Simulation summary

1. monoclinic HfO2 in P21/c, Si on Hf's site next to interstitial Li, charge -1, C1 symmetry: HSE06 at r²SCAN's lattice average distance between the defect Si atom and 2 neighboring O atoms 1.706 Å, average distance between the defect Li atom and 2 neighboring O atoms 1.951 Å